HSE06 predicts that K₂Hf₃O₈ in C2/m has a calculated band-gap energy of 3.60 eV.
r2SCAN predicts that the (010) face of Al₂Ge₂S₇ in Pmn2₁ has a VBM depth below vacuum of 6.91 eV.
HSEsol predicts that NaSr2Al(CN2)4 in Pban has a calculated Eg (with SOC) of 5.03 eV, a D_calc of 3.05 g/cm³ and a ΔE vs. competing phases of 74 meV atom⁻¹.
r²SCAN+U gives PdMnO₄ in Fdd2 a volume of 9.8 Å³/atom.
r²SCAN+U predicts that NiB₄O₇ in F-43m has an E_form of -2.29 eV/atom.
HSE06 gives InSbSeS2 in R3m a calculated minimum direct band gap of 1.42 eV.
HSE06 predicts that InAuCd₂Te₄ in Pmn2₁ has a calculated minimum direct band gap of 0.82 eV.
Ziman's formula (on r²SCAN's electron-phonon coupling, with PBEsol's spin-orbit correction) predicts that W₂TiC₃ in P6₃/mmc (spin-orbit: if heavy) has a phonon-limited temperature coefficient of resistivity α (300 K) of 0.494 % per K.
r²SCAN, Reuss's bound at 300 K predicts that Co₄HfSc in F-43m has a r2SCAN-calculated K_Reuss at 300 K of 152.6 GPa.
r²SCAN+rVV10, from the Fermi surface predicts that Ag₄Pt₃IrAs in Amm2 has a mean free-carrier plasma frequency ωpl of 5.17 eV.
r2SCAN predicts that SnHgNaRbTe₄ in C2 has a volume of 38.9 Å³/atom.
r2SCAN predicts that AlCuPr in P-62m has a volume of 20.8 Å³/atom.
r²SCAN+D4 gives ordered Sb₂Te₀.₅S₂.₅ in Pmc2₁ an E_form of -0.26 eV/atom.
r2SCAN gives Be₂Ti₆BC₆ in R-3m a ρ(300 K) for 8 nm × 8 nm wire from r2SCAN of 38.5 uOhm cm.
HSE06 gives Ta₂BeSiO₈ in I-4m2 a calculated minimum direct band gap of 4.90 eV, a calculated Eg (with SOC) of 4.74 eV, a D_calc of 7.46 g/cm³ and a ΔE vs. competing phases of 70 meV atom⁻¹.
r²SCANh gives ordered Ba₀.₅Sr₀.₅ZrSe₀.₅S₂.₅ in Pmc2₁ a calculated band-gap energy of 1.93 eV.
r2SCAN predicts that the (110) surface of D022 TaAl3 in I4/mmm has a workfunction of 4.03 eV. Experiment gives TaAl3 (phase not stated) a work function of 3 eV (1500 K, approximate).
Boltzmann equation in r²SCAN predicts that MnGe3O8 in Cmmm (temperature: 300) (remark: without scattering by spins) has a direction-averaged lattice contribution to the thermal conductivity at 300 K from Boltzmann transport theory at the r2SCAN level of 40.22 W/m-K, a lowest directional κL at 300 K (r2SCAN) of 32.4 W/m-K and a ratio of κL in the most conductive direction to that in the least conductive at 300 K (Boltzmann transport, r²SCAN) of 1.61.
r²SCAN+rVV10 gives the (101) face of AuMg₂Ag₃Ge₂Te₈ in P-4 a surface formation energy of 0.39 J/m^2.
HSE06 gives Li2Sn2Te3 in R-3m a calculated band-gap energy of 1.01 eV.
r2SCAN predicts that Zn₂YbSrO₄ in P2₁/c has an E_form of -2.33 eV/atom.
r2SCAN gives the (221) face of InTb₂Ge₂ in P4/mbm a surface formation energy of 0.98 J/m^2.
r²SCAN+rVV10 gives Nb₃TiTe₃I₅ in R3m a magnetic moment of 0.00 μB per atom.
r2SCAN predicts that KSiAsTe in Pca2₁ has a volume of 31.4 Å³/atom.